BaAuFeAs$_2$ (space group F222) by RPBE (remark: doubtful: it includes the strain energy of another functional's geometry) → formation energy -0.50 eV/atom
SnPbSeTe (space group P4/mmm) by PET-OMAD-S (machine-learned potential) → formation energy -0.39 eV/atom
Mo$_2$S$_2$SeTe (space group P3m1) by GGA-PBE (remark: doubtful: it includes the strain energy of another functional's geometry) → formation energy -0.61 eV/atom
Er2Fe2Sn (space group P4/mbm) by GGA-PBE → formation energy -0.24 eV/atom
InGaBiCl (space group P3m1) by PET-OMAD-S (machine-learned potential) (remark: doubtful: it includes the strain energy of another functional's geometry) → formation energy -0.20 eV/atom
PbHg$_5$S$_3$Se$_3$ (space group Cm) by PET-MAD-S 1.6+D3(BJ) (machine-learned potential) → formation energy -0.28 eV/atom
CoPtPdNi (space group Pm) by GGA-PBE (remark: doubtful: it includes the strain energy of another functional's geometry) → formation energy -0.01 eV/atom
FeZnGeO$_4$ (space group Pnma) by PBE+U → formation energy -1.86 eV/atom